Crystal  Symmetry  System  Theory  Remark  Result
Sb8Se6Te5S  -  sheet, +2% biaxial strain in its plane  HSE06@PBE  -  calculated smallest direct gap 1.037 eV
TiCaNP  R3m  -  PET-OMAD-S (machine-learned potential)  without LO-TO splitting  top optical phonon 484 cm⁻¹